| Crystal | Symmetry | Functional | Average electron effective mass [m0] |
|---|---|---|---|
| Zn3Mg2S4Se | Imm2 | DFT (PBEsol) | 0.18 |
| AlTlAgNaS4 | I-4 | mBJ | 0.56 |
| Hf3Ba4O10 | I4/mmm | r2SCAN meta-GGA | 0.51 |
| Cs4Au2BiP | Amm2 | r2SCAN meta-GGA | 0.50 |